Computed values

Calculations on Re on Si's site in β-Si3N4 in P63/m (net spin 1 μB at charge +2 and 2 μB at charge +1) with DD-r2SCAN (remark: such values missed their lab check) yield an emission linewidth at 0 K for electron capture by the +2 charge state of 0.52 eV.

Calculations on Hg replacing Hf in m-HfO2 (net spin 1 μB at charge -1 and 0 μB at charge -2) with HSE06 (remark: the host also self-traps holes; such values missed their lab check) yield a PL band width W(0 K) for hole capture by the -2 state of 0.41 eV.

With HISS, we obtain for a complex of the C interstitial and the H interstitial in diamond cubic Si in Fd-3m (net spin 1 μB at charge 0 and 0 μB at charge -1) (remark: such values missed their lab check) a PL band width W(0 K) for hole capture by the -1 state of 0.17 eV.

With HISS, we obtain for Mn replacing Si in 4H-CSi (on the quasi-cubic site of Si, net spin 3 μB at charge 0 and 4 μB at charge -1) (remark: such values missed their lab check) an emission linewidth at 0 K for electron capture by the 0 charge state of 0.42 eV and a PL band width W(0 K) for hole capture by the -1 state of 0.38 eV.

With HISS, we obtain for Os on Ga's site in wurtzite GaN in P63mc (net spin 0 μB at charge +1 and 1 μB at charge 0) (remark: such values missed their lab check) a PL band width W(0 K) for hole capture by the 0 state of 0.43 eV.